Simulation summary

1. Sn3CuO4, 2D sheet: GGA-PBEsol (remark: doubtful: the cell and its end members may not have kept one structure) alloy formation energy referenced to the corresponding SnO and CuO sheets 13.54 meV atom⁻¹